{"compound": "lanthanum orthotantalate", "space_group": "I-4m2", "system": "at the lattice parameters of YTaO4", "method": "PBE0@PBE", "calculated band gap [eV]": 4.95}